compound & symmetry & case & method & remark & result \\
\hline
Sn₃SiO₈ & P3m1, trigonal & - & EV93 & - & hole eff. mass (directional harmonic avg.) 3.187 mₑ \\
Al2SeSTe & Cc & - & GGA-PBEsol & doubtful & hole eff. mass (directional harmonic avg.) 1.788 mₑ \\
Ba4SbTe2Br & I4/mmm & - & SCAN & - & hole eff. mass (directional harmonic avg.) 0.419 mₑ \\
Mg2ZnCdS4 & Cm & - & r2SCAN meta-GGA & - & hole eff. mass (directional harmonic avg.) 0.652 mₑ; ΔE_mix vs. Cm MgCdS₂ and Cm MgZnS₂ 2.580 meV atom⁻¹ \\
Ti₂SeS₅ & Pm, monoclinic & - & MVS & doubtful & hole eff. mass (directional harmonic avg.) 0.831 mₑ \\
Sr6ZrO8 & Fm-3m & - & rSCAN & doubtful & hole eff. mass (directional harmonic avg.) 1.354 mₑ \\
BaSbSe₂F & P2₁/c, monoclinic & 2D sheet, 2 layers & rVV10 & doubtful & hole eff. mass (directional harmonic avg.) 0.553 mₑ \\
AuSnAs & C2, monoclinic & - & HSE06 hybrid DFT & doubtful: the gap is so narrow that the bands may be inverted & hole eff. mass (directional harmonic avg.) 0.201 mₑ \\